Calculated properties

compound & system & functional & remark & result \\
\hline
amorphous InGaZnO4 (cooled at 3 K/ps) & O atom (neighbours Ga at 1.91 Å (which has 5 O), Ga at 1.92 Å (5 O), Zn at 1.94 Å (4 O); 2.79 Å from the defect) at an O vacancy holding one H (charge +1; as H on metal; the missing O was bonded to 1 Ga and 3 Zn; nearest metals Ga at 1.8 Å, Zn at 1.9 Å, Zn at 2.9 Å, Zn at 3.1 Å and Ga at 3.3 Å) & DFT-r2SCAN & such values missed their lab check; a learned potential made the glass; includes a lasting rearrangement of the glass & ¹⁷O NMR quadrupolar coupling parameter C_Q 4.67 MHz; η$_{Q}$ 0.53 \\
amorphous InGaO_x (In/Ga = 1/1) & O atom (bonded to 1 In and 2 Ga; 2.55 Å from the defect) at an O vacancy holding one H (charge -1; as H on metal; the missing O was bonded to 3 In and 1 Ga; nearest metals Ga at 1.7 Å, In at 1.8 Å, In at 2.5 Å, Ga at 3.6 Å and Ga at 3.7 Å) & DFT-r2SCAN & such values missed their lab check; a learned potential made the glass; metals trap two of the electrons, and in HSE06 such forms are almost never as stable as charge +1 & ¹⁷O NMR quadrupolar coupling parameter C_Q 4.52 MHz; η$_{Q}$ 0.84 \\
amorphous InZnO_x (In/Zn = 1/2) & O atom (bonded to 1 In and 2 Zn; 2.62 Å from the defect) at interstitial H (charge -1; as H on metal; nearest metals Zn at 1.6 Å, In at 1.9 Å, Zn at 2.7 Å, Zn at 2.8 Å and Zn at 2.8 Å) & DFT-r2SCAN & such values missed their lab check; a learned potential made the glass; the structure isn't a minimum in HSE06; usually not the lowest form at this charge; the sign means little, as η is near 1 & ¹⁷O NMR quadrupolar coupling parameter C_Q 4.01 MHz; η$_{Q}$ 0.95 \\
amorphous In-Ga-Zn oxide (In:Ga:Zn = 5:1:6) & O atom (bonded to 1 In, 1 Ga and 2 Zn; 2.89 Å from the defect) at an O vacancy (charge 0; the missing O was bonded to 1 In, 1 Ga and 2 Zn; nearest metals Ga at 1.5 Å, In at 2.0 Å, Zn at 2.1 Å, Zn at 2.8 Å and Zn at 2.9 Å) & LAK on r2SCAN geometries & such values missed their lab check; a learned potential made the glass & ¹⁷O NMR quadrupolar coupling parameter C_Q 3.88 MHz \\
amorphous In-Ga-Zn oxide (In:Ga:Zn = 2:1:3) & O atom (bonded to 2 In and 2 Zn; 3.20 Å from the defect) at an O vacancy holding one H (charge -1; as H on metal; the missing O was bonded to 1 In, 2 Ga and 1 Zn; nearest metals Ga at 1.3 Å, In at 1.7 Å, Zn at 2.7 Å, Ga at 3.1 Å and Zn at 3.3 Å) & HSE06 on r2SCAN geometries & such values missed their lab check; a learned potential made the glass; metals trap two of the electrons, and in HSE06 such forms are almost never as stable as charge +1 & ¹⁷O NMR quadrupolar coupling parameter C_Q 3.13 MHz \\
amorphous In-Ga-Zn oxide (In:Ga:Zn = 3:1:1) & O atom (bonded to 3 In; 2.94 Å from the defect) at an O vacancy holding one H (charge +1; as H on metal; the missing O was bonded to 1 In and 3 Zn; nearest metals Zn at 2.0 Å, Zn at 2.1 Å, Zn at 2.4 Å, In at 2.5 Å and In at 3.0 Å) & HSE06 on r2SCAN geometries & such values missed their lab check; a learned potential made the glass & ¹⁷O NMR quadrupolar coupling parameter C_Q 5.30 MHz \\
amorphous InZnO_x (In/Zn = 1/1) & O atom (bonded to 1 In and 2 Zn; 3.84 Å from the defect) at interstitial H (charge -1; as a hydroxyl; nearest metals Zn at 2.5 Å, Zn at 2.6 Å, Zn at 2.7 Å, In at 2.8 Å and Zn at 3.0 Å) & HSE06 on r2SCAN geometries & such values missed their lab check; a learned potential made the glass; it may ionize in a larger cell; metals trap two of the electrons, and in HSE06 such forms are almost never as stable as charge +1; includes a lasting rearrangement of the glass & ¹⁷O NMR quadrupolar coupling parameter C_Q 3.49 MHz \\
amorphous InGaO_x (In/Ga = 1/5) & O atom (bonded to 3 Ga at 1.81 to 2.07 Å), quenched sample no. 1, free of defects & r2SCAN with semicore states & such values missed their lab check; a learned potential made the glass & ¹⁷O NMR quadrupolar coupling parameter C_Q 6.28 MHz \\
amorphous In-Zn oxide (In:Zn = 1:3) & O atom (bonded to 2 In and 1 Zn; to 2 In and 2 Zn without the defect; 2.23 Å from the defect) at an O vacancy (charge +2; the missing O was bonded to 2 In and 2 Zn; nearest metals Zn at 1.8 Å, Zn at 2.4 Å, In at 2.6 Å, Zn at 2.6 Å and In at 2.7 Å) & DFT-r2SCAN & such values missed their lab check; a learned potential made the glass & ¹⁷O NMR quadrupolar coupling parameter C_Q 4.24 MHz; η$_{Q}$ 0.55 \\
a-In–Ga–Zn–O with cation ratio In:Ga:Zn = 1:3:6 & O atom (bonded to 1 Ga and 2 Zn; 1.92 Å from the defect) at an O vacancy (charge +2; the missing O was bonded to 1 Ga and 3 Zn; nearest metals Zn at 2.1 Å, Zn at 2.4 Å, Ga at 2.5 Å, Ga at 2.9 Å and Zn at 3.2 Å) & DFT-r2SCAN & such values missed their lab check; a learned potential made the glass; the structure isn't a minimum in HSE06; includes a lasting rearrangement of the glass & ¹⁷O NMR quadrupolar coupling parameter C_Q 5.08 MHz; η$_{Q}$ 0.41 \\
a-In–Ga–Zn–O with cation ratio In:Ga:Zn = 2:2:1 & O atom (of a hydroxyl; neighbours Zn at 2.04 Å (which has 5 O), In at 2.23 Å (6 O), In at 2.38 Å (7 O); H at 0.970 Å; 0.97 Å from the defect) at interstitial H (charge +1; as a hydroxyl; nearest metals In at 2.5 Å, In at 2.7 Å, In at 2.7 Å, In at 2.7 Å and Zn at 2.7 Å) & HSE06 on r2SCAN geometries & such values missed their lab check; a learned potential made the glass; includes a lasting rearrangement of the glass & ¹⁷O NMR quadrupolar coupling parameter C_Q -6.82 MHz; η$_{Q}$ 0.24 \\
Ga$_{2}$O$_{3}$ in the amorphous phase & O atom (bonded to 3 Ga; 3.89 Å from the defect) at interstitial H (charge -1; as a hydroxyl; nearest metals Ga at 2.2 Å, Ga at 2.7 Å, Ga at 3.0 Å, Ga at 3.2 Å and Ga at 3.3 Å) & HSE06 on r2SCAN geometries & such values missed their lab check; a learned potential made the glass; metals trap two of the electrons, and in HSE06 such forms are almost never as stable as charge +1; includes a lasting rearrangement of the glass & ¹⁷O NMR quadrupolar coupling parameter C_Q 5.45 MHz \\
amorphous GaZnO_x (Ga/Zn = 1/5) & O atom (bonded to 1 Ga and 3 Zn; 3.87 Å from the defect) at interstitial H (charge -1; as a hydroxyl; nearest metals Zn at 2.4 Å, Zn at 2.4 Å, Zn at 2.4 Å, Ga at 2.9 Å and Zn at 2.9 Å) & HSE06 on r2SCAN geometries & such values missed their lab check; a learned potential made the glass; metals trap two of the electrons, and in HSE06 such forms are almost never as stable as charge +1 & ¹⁷O NMR quadrupolar coupling parameter C_Q 2.09 MHz \\
amorphous In-Ga-Zn oxide (In:Ga:Zn = 1:3:2) & O atom (bonded to 2 In and 1 Ga; 3.81 Å from the defect) at an O vacancy (charge 0; the missing O was bonded to 3 In and 1 Ga; nearest metals Ga at 1.7 Å, In at 2.2 Å, In at 2.5 Å, In at 2.6 Å and Zn at 3.1 Å) & LAK on r2SCAN geometries & such values missed their lab check; a learned potential made the glass & ¹⁷O NMR quadrupolar coupling parameter C_Q 4.26 MHz \\
a-In–Ga–Zn–O with cation ratio In:Ga:Zn = 3:1:2 & O atom (bonded to 2 In and 2 Zn; to 3 In and 1 Zn without the defect; 2.13 Å from the defect) at an O vacancy holding one H (charge +1; as H on metal; the missing O was bonded to 2 In and 2 Zn; nearest metals Zn at 1.8 Å, In at 2.1 Å, In at 2.5 Å, Zn at 2.6 Å and In at 3.1 Å) & LAK on r2SCAN geometries & such values missed their lab check; a learned potential made the glass; the sign means little, as η is near 1 & ¹⁷O NMR quadrupolar coupling parameter C_Q -2.33 MHz \\
a-In–Ga–Zn–O with cation ratio In:Ga:Zn = 2:3:1 & O atom (bonded to 2 Ga and 2 Zn; 2.65 Å from the defect) at an O vacancy holding two H (charge +2; as one H on metal and a hydroxyl; the missing O was bonded to 1 In and 2 Ga; nearest metals Ga at 2.0 Å, In at 2.0 Å, Ga at 2.5 Å, Zn at 3.5 Å and Ga at 3.5 Å) & DFT-r2SCAN & such values missed their lab check; a learned potential made the glass & ¹⁷O NMR quadrupolar coupling parameter C_Q -1.93 MHz; η$_{Q}$ 0.51 \\
amorphous InGaO_x (In/Ga = 1/2) & O atom (bonded to 2 In and 1 Ga; 3.54 Å from the defect) at interstitial H (charge -1; as H on metal; nearest metals Ga at 1.8 Å, In at 1.9 Å, In at 2.7 Å, Ga at 2.9 Å and Ga at 3.4 Å) & HSE06 on r2SCAN geometries & such values missed their lab check; a learned potential made the glass; usually not the lowest form at this charge & ¹⁷O NMR quadrupolar coupling parameter C_Q 5.78 MHz \\
a-In–Ga–Zn–O with cation ratio In:Ga:Zn = 1:1:2 & O atom (bonded to 3 In and 1 Zn; 2.07 Å from the defect) at an O vacancy holding one H (charge +1; as H on metal; the missing O was bonded to 3 In and 1 Zn; nearest metals Zn at 1.9 Å, In at 2.2 Å, In at 2.3 Å, In at 2.7 Å and Zn at 3.6 Å) & HSE06 on r2SCAN geometries & such values missed their lab check; a learned potential made the glass; includes a lasting rearrangement of the glass & ¹⁷O NMR quadrupolar coupling parameter C_Q 2.92 MHz \\
a-In–Ga–Zn–O with cation ratio In:Ga:Zn = 1:1:4 & O atom (bonded to 1 Ga and 2 Zn; 3.99 Å from the defect) at an O vacancy (charge 0; the missing O was bonded to 1 In and 3 Zn; nearest metals Zn at 1.5 Å, Zn at 1.7 Å, In at 1.9 Å, Zn at 2.5 Å and Zn at 3.6 Å) & DFT-r2SCAN & such values missed their lab check; a learned potential made the glass & ¹⁷O NMR quadrupolar coupling parameter C_Q 5.34 MHz; η$_{Q}$ 0.28 \\
a-In–Ga–Zn–O with cation ratio In:Ga:Zn = 3:2:1 & O atom (bonded to 3 In; 3.78 Å from the defect) at an O vacancy (charge +2; the missing O was bonded to 2 In and 1 Ga; nearest metals In at 2.0 Å, In at 2.4 Å, Ga at 2.6 Å, Ga at 3.0 Å and Ga at 3.4 Å) & DFT-r2SCAN & such values missed their lab check; a learned potential made the glass & ¹⁷O NMR quadrupolar coupling parameter C_Q 4.95 MHz; η$_{Q}$ 0.72 \\
amorphous In-Ga-Zn oxide (In:Ga:Zn = 2:1:1) & O atom (neighbours Ga at 1.88 Å (which has 3 O), Ga at 2.03 Å (5 O), Zn at 2.18 Å (3 O), In at 2.23 Å (5 O); 2.46 Å from the defect) at an O vacancy holding one H (charge -1; as H on metal; the missing O was bonded to 2 Ga and 1 Zn; nearest metals Ga at 1.7 Å, Ga at 1.9 Å, Zn at 2.4 Å, Ga at 2.6 Å and Ga at 3.7 Å) & DFT-r2SCAN & such values missed their lab check; a learned potential made the glass; the structure isn't a minimum in HSE06; metals trap two of the electrons, and in HSE06 such forms are almost never as stable as charge +1 & ¹⁷O NMR quadrupolar coupling parameter C_Q -2.79 MHz; η$_{Q}$ 0.88 \\
a-In–Ga–Zn–O with cation ratio In:Ga:Zn = 4:1:1 & O atom (bonded to 2 In and 2 Ga; 3.55 Å from the defect) at interstitial H (charge -1; as a hydroxyl; nearest metals Zn at 2.3 Å, In at 2.5 Å, In at 2.6 Å, In at 2.6 Å and In at 2.8 Å) & DFT-r2SCAN & such values missed their lab check; a learned potential made the glass; it may ionize in a larger cell; metals trap two of the electrons, and in HSE06 such forms are almost never as stable as charge +1 & ¹⁷O NMR quadrupolar coupling parameter C_Q -2.18 MHz; η$_{Q}$ 0.50 \\
amorphous In-Ga-Zn oxide (In:Ga:Zn = 10:1:1) & O atom (bonded to 2 In and 1 Ga; 2.38 Å from the defect) at an O vacancy holding two H (charge 0; as two H on metals; the missing O was bonded to 2 In, 1 Ga and 1 Zn; nearest metals Ga at 2.2 Å, Zn at 2.2 Å, In at 2.2 Å, In at 2.3 Å and In at 3.6 Å) & DFT-r2SCAN & such values missed their lab check; a learned potential made the glass & ¹⁷O NMR quadrupolar coupling parameter C_Q 3.73 MHz; η$_{Q}$ 0.70 \\
amorphous GaZnO_x (Ga/Zn = 1/1) & O atom (bonded to 4 Zn at 1.96 to 2.09 Å), quenched sample no. 2, free of defects & r2SCAN with semicore states & such values missed their lab check; a learned potential made the glass & ¹⁷O NMR quadrupolar coupling parameter C_Q 0.97 MHz \\
amorphous In-Ga-Zn oxide (In:Ga:Zn = 1:2:1) & O atom (bonded to 1 Ga and 2 Zn; to 1 Ga and 3 Zn without the defect; 3.81 Å from the defect) at an O vacancy (charge +2; the missing O was bonded to 3 Ga; nearest metals Ga at 2.0 Å, Ga at 2.1 Å, Ga at 2.2 Å, Zn at 2.7 Å and Zn at 3.1 Å) & HSE06 on r2SCAN geometries & such values missed their lab check; a learned potential made the glass & ¹⁷O NMR quadrupolar coupling parameter C_Q 3.38 MHz \\
amorphous InGaO_x (In/Ga = 3/1) & O atom (bonded to 3 In and 1 Ga at 1.91 to 2.58 Å), quenched sample no. 2, free of defects & r2SCAN with semicore states & such values missed their lab check; a learned potential made the glass & ¹⁷O NMR quadrupolar coupling parameter C_Q -2.35 MHz \\